Computed values

DFT (r2SCAN) gives Ag3PuCl2F6 (P-1) a net spin moment of 0.00 μB per atom.
DFT (r2SCAN) gives TcPO5 (C2/c) a net spin moment of 0.00 μB per atom.
DFT (r2SCAN) predicts that Co4Ni4Rh (I4/mmm) has a net spin moment of 1.26 μB per atom.
r2SCAN+rVV10 gives Ba2PdSn (R3m) a net spin moment of 0.09 μB per atom.
DFT (r2SCAN) gives Zr3Co6P5 (Pmmn) a net spin moment of 0.05 μB per atom.
DFT (r2SCAN) predicts that MnRh14Zn (Amm2) has a net spin moment of 0.00 μB per atom.
DFT (r2SCAN) gives Co5Ir (P-62m) a net spin moment of 1.63 μB per atom.
r2SCAN+U predicts that Tl2NiHfO6 (R3) has a net spin moment of 0.00 μB per atom.